DFT results

When Mo3Nb (space group R-3m) is calculated with MACE-MPA-0 (machine-learned potential), the arithmetic mean of the Voigt and Reuss shear moduli is 101.0 GPa, the E_Hill is 271.1 GPa, the elastic modulus C11 is 418.5 GPa, the elastic modulus C12 is 211.9 GPa, the elastic modulus C13 is 238.5 GPa and the elastic modulus C33 is 376.4 GPa.
We ran rigid-ion Morse (force field) on SnZr2Ba3O9 (space group P4/mmm) and found that its arithmetic mean of the Voigt and Reuss shear moduli is 100.9 GPa, its E_Hill is 253.1 GPa, its Voigt-Reuss-Hill Poisson ratio ν_VRH is 0.254, its speed of sound (longitudinal, polycrystalline) is 6.850 km s⁻¹, its transverse sound velocity vt of the polycrystalline aggregate is 3.933 km s⁻¹ and its Debye temperature derived from elastic moduli is 532.8 K.
We ran MACE-MPA-0 (machine-learned potential) on ordered Ta0.5Nb0.5N (space group P3m1) and found that its arithmetic mean of the Voigt and Reuss shear moduli is 42.78 GPa, its E_Hill is 120.8 GPa, its elastic modulus C11 is 280.7 GPa, its elastic modulus C12 is 198.7 GPa, its elastic modulus C13 is 195.8 GPa and its elastic modulus C33 is 301.8 GPa.
When TlCN2 (space group P63/mmc) is calculated with PET-OMAD-S (machine-learned potential), the arithmetic mean of the Voigt and Reuss shear moduli is 13.25 GPa, the E_Hill is 36.14 GPa, the elastic modulus C11 is 52.85 GPa, the elastic modulus C12 is 32.97 GPa, the elastic modulus C13 is 35.18 GPa and the elastic modulus C33 is 104.2 GPa.
When Ni3PtSiGe3 (space group Pm) is calculated with SevenNet-0 (machine-learned potential), the arithmetic mean of the Voigt and Reuss shear moduli is 31.04 GPa and the E_Hill is 86.65 GPa.
We ran PET-MAD-S 1.6 (machine-learned potential) on TiSiC2 (space group P3m1) and found that its arithmetic mean of the Voigt and Reuss shear moduli is 106.8 GPa, its E_Hill is 268.6 GPa, its elastic modulus C11 is 360.2 GPa, its elastic modulus C12 is 104.7 GPa, its elastic modulus C13 is 81.76 GPa and its elastic modulus C33 is 399.2 GPa.
We ran PET-MAD-S 1.6 (machine-learned potential) on HfGe2SiO8 (space group Cmm2) and found that its arithmetic mean of the Voigt and Reuss shear moduli is 145.6 GPa and its E_Hill is 364.9 GPa.
We ran MACE-MPA-0 (machine-learned potential) on GaAlIn2Se6 (space group P1) and found that its arithmetic mean of the Voigt and Reuss shear moduli is 14.52 GPa, its E_Hill is 36.09 GPa, its Voigt-Reuss-Hill Poisson ratio ν_VRH is 0.243, its speed of sound (longitudinal, polycrystalline) is 3.050 km s⁻¹, its transverse sound velocity vt of the polycrystalline aggregate is 1.778 km s⁻¹ and its Debye temperature derived from elastic moduli is 191.3 K.
When B2 AlCo is calculated with DFT (PBEsol), the arithmetic mean of the Voigt and Reuss shear moduli is 118.9 GPa, the E_Hill is 296.3 GPa, the elastic modulus C11 is 303.9 GPa, the elastic modulus C12 is 139.7 GPa and the elastic modulus C44 is 152.4 GPa. In experiments on it, the Young's modulus is 294 GPa (B2).
When TiSi4C5 (space group R3m) is calculated with SevenNet-l3i5+D3(BJ) (machine-learned potential), the arithmetic mean of the Voigt and Reuss shear moduli is 55.80 GPa, the E_Hill is 151.4 GPa, the elastic modulus C11 is 338.9 GPa, the elastic modulus C12 is 115.1 GPa, the elastic modulus C13 is 77.92 GPa and the elastic modulus C33 is 369.0 GPa.
We ran BLYP on TiSiO4 (space group F-43m) and found that its arithmetic mean of the Voigt and Reuss shear moduli is 25.23 GPa, its E_Hill is 70.12 GPa, its elastic modulus C11 is 128.0 GPa, its elastic modulus C12 is 94.55 GPa and its elastic modulus C44 is 33.24 GPa.
When zincblende ScN (space group F-43m) is calculated with PET-MAD-S 1.6 (machine-learned potential), the arithmetic mean of the Voigt and Reuss shear moduli is 46.93 GPa, the E_Hill is 126.2 GPa, the elastic modulus C11 is 167.4 GPa, the elastic modulus C12 is 119.7 GPa, the elastic modulus C44 is 73.66 GPa and the Voigt-Reuss-Hill Poisson ratio ν_VRH is 0.345.